CHC adsorbed on Ni/Si-terminated NiSi(010) (axes b < a < c) / rev-vdW-DF2 / net adsorbate charge (Bader partitioning of the electron density): -2.01 e / work function shift on adsorption at 1 adsorbate per 1.16 nm²: -0.19 eV / highest harmonic vibrational frequency of the adsorbate: 3030 cm⁻¹
Ti(N(CH3)2)Cp adsorbed on Al-terminated Al3Ti(110) / rev-vdW-DF2 / net adsorbate charge (Bader partitioning of the electron density): -0.15 e / work function shift on adsorption at 1 adsorbate per 1.4 nm²: -0.60 eV / highest harmonic vibrational frequency of the adsorbate: 3154 cm⁻¹
SiMe3Cl adsorbed on Ru(0001), with a quarter layer of O in hcp hollows (2×2), coverage 0.99 per nm², intact / r2SCAN+rVV10 (remark: at best metastable, as a reacted form is lower in r2SCAN+rVV10) / Bader net charge on the adsorbed molecule or its fragments: 0.07 e / ΔΦ$_{ads}$: -1.23 eV
CHCHC(C)O adsorbed on Mo(321) / rev-vdW-DF2 / net adsorbate charge (Bader partitioning of the electron density): -2.30 e / work function shift on adsorption at 1 adsorbate per 1.11 nm²: -0.03 eV / highest harmonic vibrational frequency of the adsorbate: 2999 cm⁻¹
atomic F adsorbed on Ir(111), with a quarter layer of O in fcc hollows (2×2), coverage 0.98 per nm² / r2SCAN+rVV10 / Bader net charge on the adsorbed molecule or its fragments: -0.58 e / ΔΦ$_{ads}$: 0.37 eV / absolute value of the Hirshfeld magnetic moment on the adsorbate: 0.00 Bohr magnetons
P(CH$_3$)$_2$ adsorbed on the Cu(111) surface / rev-vdW-DF2 / net adsorbate charge (Bader partitioning of the electron density): -0.02 e / work function shift on adsorption at 1 adsorbate per 0.9 nm²: -0.85 eV / highest harmonic vibrational frequency of the adsorbate: 3010 cm⁻¹
InMe3 adsorbed on bare α-Al2O3(0001), intact molecule, surface coverage 0.73 nm^-2 / r2SCAN+rVV10 (remark: at best metastable, as a reacted form is lower in r2SCAN+rVV10) / Bader net charge on the adsorbed molecule or its fragments: 0.03 e / adsorbate-induced shift of the vacuum level: -1.03 eV
HOAc on a clean RuO$_2$(110) surface, intact molecule, surface coverage 0.85 nm^-2 / r2SCAN+rVV10 (remark: the slab's magnetism is unchecked; the slab's magnetism is probably much exaggerated; at best metastable, as a reacted form is lower in r2SCAN+rVV10) / Bader net charge on the adsorbed molecule or its fragments: 0.07 e / ΔΦ$_{ads}$: -0.61 eV / absolute value of the Hirshfeld magnetic moment on the adsorbate: 0.00 Bohr magnetons
SiMe3(NMe2) adsorbed on α-cristobalite SiO2(101) with 2.4 OSiMe3 and 2.4 OH per nm², intact molecule, surface coverage 0.61 nm^-2 / r2SCAN+rVV10 (remark: one of several forms of this termination) / Bader net charge on the adsorbed molecule or its fragments: 0.06 e / adsorbate-induced shift of the vacuum level: -0.22 eV
Ta(NtBu)(NEt2)3 adsorbed on TiN(111), with a full layer of NH in the places of the next N, coverage 0.68 per nm², intact / r2SCAN+rVV10 (remark: an idealized termination) / Bader net charge on the adsorbed molecule or its fragments: -0.01 e / ΔΦ$_{ads}$: -0.08 eV
HfCl4 adsorbed on bare Au(111), coverage 0.86 per nm², intact / r2SCAN+rVV10 (remark: the real surface's reconstruction is left out) / Bader net charge on the adsorbed molecule or its fragments: 0.03 e / ΔΦ$_{ads}$: 0.57 eV
ZrCl4 adsorbed on bare MgO(100), coverage 0.71 per nm², intact / r2SCAN+rVV10 (remark: a bond of the surface opens) / Bader net charge on the adsorbed molecule or its fragments: -0.42 e / adsorbate-induced shift of the vacuum level: 0.96 eV
CO adsorbed on the clean W(110) surface, intact molecule, surface coverage 0.88 nm^-2 / r2SCAN+rVV10 / Bader net charge on the adsorbed molecule or its fragments: -1.13 e / ΔΦ$_{ads}$: 0.12 eV
SiH$_3$/t-MoSi$_2$(112) (Si-terminated) / rev-vdW-DF2 / net adsorbate charge (Bader partitioning of the electron density): 0.05 e / work function shift on adsorption at 1 adsorbate per 1.24 nm²: 0.05 eV / highest harmonic vibrational frequency of the adsorbate: 2142 cm⁻¹
hexafluoroacetylacetone (enol) adsorbed on θ-TaN(0001), with a full layer of NH in the places of the next N, intact molecule, surface coverage 1.12 nm^-2 / r2SCAN+rVV10 (remark: an idealized termination) / Bader net charge on the adsorbed molecule or its fragments: -0.30 e / ΔΦ$_{ads}$: 1.03 eV
atomic Rh adsorbed on Rh(111) precovered with 4.0 I per nm², 1.01 nm² cell / rev-vdW-DF2 / net adsorbate charge (Bader partitioning of the electron density): -0.03 e / work-function difference between the surface with and without the adsorbate: -0.04 eV / highest harmonic vibrational frequency of the adsorbate: 164 cm⁻¹